Computed values

Compound & System & Method & Remark & Nb segregation energy relative to the central layer of the film, negative for favorable segregation [eV per Nb] \\
\hline
isolated slab with 6 metal-atom layers built from bulk ferroelectric Pca21 HfO2 in the (100) orientation & polar axis c, 1×2 cell, bare, doped with 1 Nb for Hf and 1 N for O per 51 Å² cell, dopants in the second cation layer & LDA on r²SCAN+rVV10 geometries & the same calculation in r2SCAN+rVV10 missed its lab check; the doped film is only metastable; the doped film is only metastable with the dopants in the middle & -0.165 \\